gaseous HfCp(NMe2)2, name: (cyclopentadienyl)bis(dimethylamido)hafnium
functional: ωB97X-D3(BJ)
lowest Hirshfeld spin population on one dimethylamido ligand: 0.02
highest Hirshfeld spin population on one dimethylamido ligand: 0.03

gaseous BCl(NMe2)2⁺, doublet, cation of: chlorobis(dimethylamino)borane
functional: ωB97X-D3(BJ)
lowest Hirshfeld spin population on one dimethylamido ligand: 0.03
highest Hirshfeld spin population on one dimethylamido ligand: 0.90